DFT results

According to r2SCAN+SOC, Li_Cu (5-fold site) in Sn4InCu3Sr2 in P-4m2 (1/12 substitution) (remark: doubtful: it includes the strain energy of another functional's geometry) has a substitution energy E_sub of -0.32 eV. At the SCAN+rVV10 level, Ga_B in YB in R-3m (1/14 substitution) (remark: doubtful: it includes the strain energy of another functional's geometry) shows a substitution energy E_sub of 0.58 eV. According to HSE06, N_C (site 1 of 4) in Si8C7Ge in Amm2 (1/14 substitution) (remark: doubtful: it includes the strain energy of another functional's geometry) has a substitution energy E_sub of -0.17 eV. At the PBEsol level, Cd substituting for In (site 2 of 4) in AuInSn in Cm (1 in 12) shows a substitution energy E_sub of 0.05 eV. According to r2SCAN, P_N (site 3 of 3) in HfTi2CN2 in P-3m1 (1/16 substitution) has a substitution energy E_sub of 4.26 eV. At the PET-MAD-S 1.6 (machine-learned potential) level, Sc_Sr (site 1 of 2) in CuSr2Ba in R3m (1/14 substitution) shows a substitution energy E_sub of 0.68 eV. At the HSE06 level, P_S (6-fold site) in Nb3S4 in P63/m (1/16 substitution) shows a substitution energy E_sub of 0.60 eV. At the r2SCAN level, Ge_Si in Sc3SiC in Pm-3m (1/8 substitution) shows a substitution energy E_sub of -0.36 eV. At the r2SCAN+rVV10 level, Au_Ir in ZnIrMg4 in I4/m (1/10 substitution) (remark: doubtful) shows a substitution energy E_sub of -0.02 eV. At the HSE06 level, P_Se (next to 4 Hg) in Hg3MgSe2Te2 in Pmm2 (1/8 substitution) shows a substitution energy E_sub of 1.61 eV. According to PBEsol, Al_Zn in ZnLi2Si in P-3m1 (1/18 substitution) (remark: doubtful) has a substitution energy E_sub of 0.29 eV. According to PBEsol, C_Zn in zinc telluride in F-43m (1/16 substitution) has a substitution energy E_sub of 5.36 eV. At the SCAN+rVV10 level, As substituting for S (site 2 of 8) in Hf4ZrS8Te2 in P3m1 (1 in 24) (remark: doubtful: it includes the strain energy of another functional's geometry) shows a substitution energy E_sub of 3.06 eV. According to PBEsol, Cl substituting for N (next to 2 Hf, 2 Ta and 2 Zr) in HfZr3Ta2N6 in Cm (1 in 18) has a substitution energy E_sub of 4.81 eV. At the PBEsol+D3(BJ) level, Ba_Rb in vacancy-ordered double perovskite rubidium hexachlorostannate in Fm-3m (1/8 substitution) (remark: doubtful: it includes the strain energy of another functional's geometry) shows a substitution energy E_sub of -2.04 eV. At the PET-OMat-S+D3(BJ) (machine-learned potential) level, Sb_Te in potassium thiotellurite in P21/c (1/4 substitution) shows a substitution energy E_sub of 0.15 eV. At the PET-OMat-S (machine-learned potential) level, Mg_Pd (next to 5 Pd and 5 Ti) in Pd5Ti3 in P4/mmm (1/20 substitution) shows a substitution energy E_sub of 0.48 eV. According to MACE-MPA-0 (machine-learned potential), Bi substituting for Sc in ScCoBN in P4/nmm (1 in 8) has a substitution energy E_sub of 6.36 eV. At the vdW-DF3-opt2 level, Ti_Ta in D022 Pd3Ta in I4/mmm (1/9 substitution) (remark: doubtful: it includes the strain energy of another functional's geometry) shows a substitution energy E_sub of -0.65 eV. According to LDA, Ca_Mg (next to 4 Ir, 4 Li and 6 Mg) in IrMgLi2 in P-43m (1/8 substitution) (remark: doubtful: it includes the strain energy of another functional's geometry) has a substitution energy E_sub of 0.36 eV. According to MACE-MPA-0 (machine-learned potential), Ge substituting for Nb (site 1 of 2) in NbSe2 in P63/mmc (1 in 12) (remark: doubtful: it includes the strain energy of another functional's geometry) has a substitution energy E_sub of 2.79 eV. According to HSE06, Hf_Zr in ZrSc3 in P-6m2 (1/9 substitution) (remark: doubtful: it includes the strain energy of another functional's geometry) has a substitution energy E_sub of 0.00 eV. According to PBEsol+D3(BJ), Br_O in cadmium oxide in Fm-3m (1/16 substitution) (remark: doubtful: it includes the strain energy of another functional's geometry) has a substitution energy E_sub of 2.50 eV. According to HSE06, Zn_Au in AuSr2 in I4/mcm (1/8 substitution) (remark: doubtful: it includes the strain energy of another functional's geometry) has a substitution energy E_sub of 1.23 eV.